According to DFT (PBEsol), a (0001)-oriented omega-Zr surface (P6/mmm, hexagonal) (d_slab = 8.3 Å) has a vacuum work function of 3.5 eV. In the lab, Zr (hcp, P63/mmc) shows a work function of 4.1 eV (298.15 K).
According to RPBE, Co₂AgCu₂ (C2/m, monoclinic) (remark: doubtful: it includes the strain energy of another functional's geometry) has an enthalpy of formation of 0.3 eV/atom.
According to DFT (PBE), the (001) surface of TiB (Pnma) (6.8 Å film) has an average DOS within approximately ±0.2 eV of the Fermi level of 0.819 states/eV per atom.
According to SevenNet-l3i5 (machine-learned potential), Sc4COCl4 (P2/m) (remark: doubtful: it includes the strain energy of another functional's geometry) has an enthalpy of formation of -2.0 eV/atom.